Calculated properties

| formula | case | functional | remark | change in the cell's dipole moment on adsorption (positive if its positive end points outward) [e Å] | zero-point correction to the adsorption energy [eV] | harmonic entropy of adsorption (250 °C, 1 bar) [J/(mol K)] |
|---|---|---|---|---|---|---|
| a-Al$_2$O$_3$ slab with 7.2 surface OH per nm² | H2 adsorbed on a full inhibitor layer of (dimethylamino)dimethyl(octyl)silane (bound by SiMe2(nOct)(NMe2) + H* → SiC10H23* + C2H7N; 2.7 per nm²), 1.11 nm² supercell | r2SCAN+rVV10 | includes a surface proton's move; one patch of a glass that a learned potential made; the slab has a lower form | -0.03 | 0.10 | -96 |